Simulation summary

A (010) surface slab of NbV (thickness ≈ 14 Å, indexed as {110} in the underlying cubic cell, Cr substituted for the outermost V) was studied in PBE, where its average nearest-neighbour interatomic distance equals 2.622 Å, its out-of-plane distance between the outermost atoms equals 11.55 Å and its distance from a substituent to the closest unsubstituted atom of the slab equals 2.519 Å.

The (110) facet of TiMoSi4 [F222] (film thickness 8.2 Å) was studied in PBE, where its average nearest-neighbour interatomic distance equals 2.495 Å, its slab thickness between the outermost nuclei equals 7.345 Å and its closest atom–atom distance equals 2.429 Å.

The (111) surface of Nb [Im-3m] (6.7 Å film) was studied in PBEsol, where its average nearest-neighbour interatomic distance equals 2.655 Å, its slab thickness between the outermost nuclei equals 4.996 Å and its closest atom–atom distance equals 2.498 Å.

Within PBE+D3(BJ), a free-standing 2D crystal of ScSbSe2Te [R3m] (1 ML) is found to have an average nearest-neighbour interatomic distance of 2.766 Å, an out-of-plane distance between the outermost atoms of 6.791 Å and a length of lattice vector a of 4.022 Å.

Within LDA, the (11-20) surface of CdHgSSe [R3m] (8.4 Å film) is found to have an average nearest-neighbour interatomic distance of 2.483 Å, a slab thickness between the outermost nuclei of 6.856 Å and a closest atom–atom distance of 2.448 Å.

The (11-20) facet of w-boron nitride (film thickness 5.1 Å) was studied in PBEsol, where its average nearest-neighbour interatomic distance equals 1.462 Å, its slab thickness between the outermost nuclei equals 3.720 Å and its closest atom–atom distance equals 1.416 Å.

Within PBE, the (100) facet of LaAgAl3 [I4mm] (film thickness 10.9 Å) is found to have an average nearest-neighbour interatomic distance of 2.747 Å, a slab thickness between the outermost nuclei of 8.974 Å and a closest atom–atom distance of 2.545 Å.

Within PBEsol, the (111) facet of MgZr3 [Pm-3m] (film thickness 5.1 Å) is found to have an average nearest-neighbour interatomic distance of 2.929 Å, a slab thickness between the outermost nuclei of 2.884 Å and a closest atom–atom distance of 2.879 Å.

The (001) facet of bcc indium metal (film thickness 17.1 Å) was studied in PBE, where its average nearest-neighbour interatomic distance equals 3.266 Å, its slab thickness between the outermost nuclei equals 14.90 Å and its closest atom–atom distance equals 3.246 Å.

The (11-20) facet of NbVN2 [P-6m2] (film thickness 5.7 Å) was studied in PBE, where its average nearest-neighbour interatomic distance equals 2.004 Å, its slab thickness between the outermost nuclei equals 4.286 Å and its closest atom–atom distance equals 1.909 Å.

The (100) facet of CoCuAl2 [Pmn2_1] (film thickness 6.2 Å) was studied in PBEsol, where its average nearest-neighbour interatomic distance equals 2.425 Å, its slab thickness between the outermost nuclei equals 4.391 Å and its closest atom–atom distance equals 2.325 Å.

Within PBEsol, the (010) facet of titanium monosilicide [Cmmm] (film thickness 12.3 Å) is found to have an average nearest-neighbour interatomic distance of 2.622 Å, a slab thickness between the outermost nuclei of 10.43 Å and a closest atom–atom distance of 2.621 Å.

Within PBEsol, the (11-20) facet of RuCuAl4 [R-3m] (film thickness 6.1 Å) is found to have an average nearest-neighbour interatomic distance of 2.463 Å, a slab thickness between the outermost nuclei of 4.257 Å and a closest atom–atom distance of 2.437 Å.

Within PBEsol, the (010) facet of HfW2TiO8 [Cmmm] (film thickness 6.9 Å) is found to have an average nearest-neighbour interatomic distance of 1.937 Å, a slab thickness between the outermost nuclei of 6.872 Å and a closest atom–atom distance of 1.834 Å.

The (110) facet of thorium digermanide [I4_1/amd] (film thickness 4.3 Å) was studied in r2SCAN, where its average nearest-neighbour interatomic distance equals 2.731 Å, its slab thickness between the outermost nuclei equals 3.095 Å and its closest atom–atom distance equals 2.523 Å.

Within PBEsol, the (100) facet of α-moly disilicide (film thickness 4.8 Å) is found to have an average nearest-neighbour interatomic distance of 2.535 Å, a slab thickness between the outermost nuclei of 3.017 Å and a closest atom–atom distance of 2.528 Å.

The (11-20) facet of Zr2CN [R-3m] (film thickness 4.9 Å) was studied in PBEsol, where its average nearest-neighbour interatomic distance equals 2.234 Å, its slab thickness between the outermost nuclei equals 3.289 Å and its closest atom–atom distance equals 2.215 Å.

Within PBEsol, the (11-20) surface of In3NPSb [P3m1] (6.1 Å film) is found to have an average nearest-neighbour interatomic distance of 2.382 Å, a slab thickness between the outermost nuclei of 5.229 Å and a closest atom–atom distance of 2.085 Å.

The (100) facet of orthorhombic nickel monogermanide (film thickness 10.8 Å) was studied in PBE, where its average nearest-neighbour interatomic distance equals 2.373 Å, its slab thickness between the outermost nuclei equals 10.06 Å and its closest atom–atom distance equals 2.335 Å.

Within PBE, the (001) facet of rock salt tin monophosphide [Fm-3m] (film thickness 16.8 Å) is found to have an average nearest-neighbour interatomic distance of 2.739 Å, a slab thickness between the outermost nuclei of 14.09 Å and a closest atom–atom distance of 2.685 Å.

The (11-20) surface of Ge2STe [R3m] (6.0 Å film) was studied in PBEsol, where its average nearest-neighbour interatomic distance equals 2.483 Å, its slab thickness between the outermost nuclei equals 4.164 Å and its closest atom–atom distance equals 2.216 Å.

Within PBE, the (100) facet of LiCu3 [I4/mmm] (film thickness 5.5 Å) is found to have an average nearest-neighbour interatomic distance of 2.490 Å, a slab thickness between the outermost nuclei of 4.108 Å and a closest atom–atom distance of 2.396 Å.

The (11-20) facet of Zn2PI [R3m] (film thickness 4.0 Å) was studied in PBEsol, where its average nearest-neighbour interatomic distance equals 2.341 Å, its slab thickness between the outermost nuclei equals 2.752 Å and its closest atom–atom distance equals 2.244 Å.

Within PBE, a (110) surface slab of indium(III) phosphide (thickness ≈ 10 Å, Al substituted for the outermost In) is found to have an average nearest-neighbour interatomic distance of 2.572 Å, an out-of-plane distance between the outermost atoms of 7.730 Å and a distance from a substituent to the closest unsubstituted atom of the slab of 2.408 Å.

The (100) facet of IrPtGe2 [Pmn2_1] (film thickness 7.4 Å) was studied in r2SCAN, where its average nearest-neighbour interatomic distance equals 2.435 Å, its slab thickness between the outermost nuclei equals 5.732 Å and its closest atom–atom distance equals 2.408 Å.

The (010) surface of PtPd2Ni3Si3 [Amm2] (21.0 Å film) was studied in PBEsol, where its average nearest-neighbour interatomic distance equals 2.335 Å, its slab thickness between the outermost nuclei equals 19.62 Å and its closest atom–atom distance equals 2.269 Å.

Within PBE, the (110) facet of titania(B) [C2/m] (film thickness 7.2 Å) is found to have an average nearest-neighbour interatomic distance of 1.822 Å, a slab thickness between the outermost nuclei of 6.318 Å and a closest atom–atom distance of 1.756 Å.

Within PBEsol, the (100) facet of C54 titanium disilicide (film thickness 6.0 Å) is found to have an average nearest-neighbour interatomic distance of 2.469 Å, a slab thickness between the outermost nuclei of 4.678 Å and a closest atom–atom distance of 2.433 Å.

Within PBE, the (10-10) surface of wurtzite AlN [P63mc] (16.3 Å film) is found to have an average nearest-neighbour interatomic distance of 1.866 Å, a slab thickness between the outermost nuclei of 14.35 Å and a closest atom–atom distance of 1.775 Å.

Within LDA, the (10-10) facet of NiAs-type chromium monoantimonide [P6_3/mmc] (film thickness 10.1 Å) is found to have an average nearest-neighbour interatomic distance of 2.640 Å, a slab thickness between the outermost nuclei of 9.008 Å and a closest atom–atom distance of 2.631 Å.

The (100) surface of Ca4PSbO [I4mm] (9.1 Å film) was studied in PBEsol, where its average nearest-neighbour interatomic distance equals 2.527 Å, its slab thickness between the outermost nuclei equals 7.227 Å and its closest atom–atom distance equals 2.253 Å.

Within r2SCAN, the (100) facet of Li2MgZrO4 [I-4m2] (film thickness 6.3 Å) is found to have an average nearest-neighbour interatomic distance of 2.045 Å, a slab thickness between the outermost nuclei of 4.446 Å and a closest atom–atom distance of 1.969 Å.